Calculated properties

amorphous InGaZnO4, O atom (bonded to 4 Zn; 3.21 Å from the defect) at an O vacancy (charge 0; the missing O was bonded to 1 In, 1 Ga and 1 Zn; nearest metals Ga at 1.7 Å, Zn at 1.8 Å, In at 2.4 Å, Zn at 3.2 Å and In at 3.4 Å) | r2SCAN (remark: such values missed their lab check; a learned potential made the glass) | ¹⁷O quadrupole coupling C_Q (eQV_zz/h): 1.65 MHz | η (EFG): 0.61